We ran DFT-r2SCAN on monoclinic La2 Nb1 O6 Yb1 (P21/c) and found that its NN Nb–O separation is 2.06 Å, its NN Yb–O separation is 2.27 Å and its NN La–O separation is 2.39 Å.

When triclinic C10H13NO (P1) is calculated with r2SCAN+rVV10, the NN H–N separation is 1.01 Å, the NN C–H separation is 1.08 Å, the NN C–O separation is 1.24 Å and the d_NN(C–C) is 1.39 Å.

When tetragonal Ac1 F4 Rb1 (P4/mmm) is calculated with DFT-r2SCAN, the NN Ac–F separation is 2.53 Å and the NN Rb–F separation is 2.84 Å.

When Ba2CuAuSb2 (P-6m2) is calculated with r2SCAN+rVV10, the NN Au–Sb separation is 2.71 Å, the NN Cu–Sb separation is 2.71 Å and the NN Ba–Cu separation is 3.58 Å.

We ran DFT-r2SCAN on orthorhombic Al1 Ru1 Sc1 (Pnma) and found that its NN Ru–Al separation is 2.56 Å and its NN Sc–Ru separation is 2.76 Å.

We ran DFT-r2SCAN on monoclinic Ir1 Na1 O6 Y2 (P21/c) and found that its NN Ir–O separation is 1.93 Å, its NN Na–O separation is 2.20 Å and its NN Y–O separation is 2.22 Å.

When HgInGaTe4 (I-4) is calculated with r2SCAN+rVV10, the NN Ga–Te separation is 2.63 Å, the NN In–Te separation is 2.81 Å and the NN Hg–Te separation is 2.84 Å.

We ran r2SCAN+rVV10 on monoclinic As1 Se2 Sn6 Te3 (C2/m) and found that its NN Sn–As separation is 2.90 Å, its NN Sn–Se separation is 2.99 Å and its NN Sn–Te separation is 3.09 Å.

We ran DFT-r2SCAN on PbMgF4 (Cmc21) and found that its NN Mg–F separation is 1.93 Å and its NN Pb–F separation is 2.42 Å.

When trigonal Br3 H2 I1 Np2 (P3m1) is calculated with r2SCAN+rVV10, the NN Np–H separation is 2.31 Å, the NN Np–Br separation is 3.01 Å and the NN H–I separation is 3.15 Å.

We ran DFT-r2SCAN on monoclinic Am1 Na1 O4 Ti1 (P21/m) and found that its NN Ti–O separation is 1.74 Å, its NN Am–O separation is 2.27 Å and its NN Na–O separation is 2.27 Å.

When trigonal Mn1 O6 V2 (P-31m) is calculated with r2SCAN+U, the NN V–O separation is 1.87 Å and the NN Mn–O separation is 2.13 Å.

We ran DFT-r2SCAN on rhombohedral F3 Se1 Sr3 (R-3) and found that its NN Sr–F separation is 2.48 Å and its NN Sr–Se separation is 3.07 Å.

When orthorhombic Ni1 Pt1 (Cmcm) is calculated with DFT-r2SCAN, the d_NN(Ni–Ni) is 2.47 Å and the NN Ni–Pt separation is 2.54 Å.

We ran DFT-r2SCAN on orthorhombic Ba3 Pd3 Zn2 (Cmcm) and found that its NN Pd–Zn separation is 2.62 Å and its NN Ba–Pd separation is 3.11 Å.

When monoclinic Au6 Cu2 Zn1 (C2/m) is calculated with DFT-r2SCAN, the NN Au–Zn separation is 2.63 Å and the NN Cu–Au separation is 2.71 Å.

When monoclinic F6 Li2 Rh1 Tl1 (C2/c) is calculated with DFT-r2SCAN, the NN Li–F separation is 1.83 Å, the NN Rh–F separation is 1.97 Å and the NN Tl–F separation is 2.63 Å.

When trigonal F9 Sn1 Tl3 V2 (P-3m1) is calculated with r2SCAN+U, the NN V–F separation is 2.06 Å, the NN Sn–F separation is 2.35 Å and the NN Tl–F separation is 2.93 Å.

We ran r2SCAN+U on monoclinic F3 Mn2 O1 (C2/m) and found that its NN Mn–O separation is 1.86 Å and its NN Mn–F separation is 2.00 Å.

When Sr2AuGe2 (C2/m) is calculated with DFT-r2SCAN, the d_NN(Ge–Ge) is 2.44 Å, the NN Au–Ge separation is 2.62 Å and the NN Sr–Ge separation is 3.22 Å.

We ran DFT-r2SCAN on Hf5PdZn4 (P4/mmm) and found that its NN Hf–Zn separation is 2.84 Å and its NN Hf–Pd separation is 2.86 Å.

When monoclinic La2 Ni1 O6 Rh1 (C2/m) is calculated with r2SCAN+U, the NN Rh–O separation is 1.97 Å, the NN Ni–O separation is 2.03 Å and the NN La–O separation is 2.35 Å.

When BaSrPd10 (Pmmm) is calculated with DFT-r2SCAN, the d_NN(Pd–Pd) is 2.68 Å, the NN Sr–Pd separation is 3.12 Å and the NN Ba–Pd separation is 3.18 Å.

We ran r2SCAN+U on triclinic Co2 Mn3 O24 P6 Ti1 (P1) and found that its NN P–O separation is 1.49 Å, its NN Mn–O separation is 1.86 Å, its NN Ti–O separation is 1.86 Å and its NN Co–O separation is 2.02 Å.